Within DFT-HSE06, a (001) slab of stannic oxide in Pnma (thickness t = 11.3 Å) is found to have an electron affinity χ of 6.2 eV. Experimentally, SnO2 (P42/mnm) has an electron affinity of 4.8 eV.
Within DFT-PBEsol, a (0001) slab of YLuO₃ in R3̄ (thickness t = 14.9 Å) is found to have an electron affinity χ of 1.1 eV.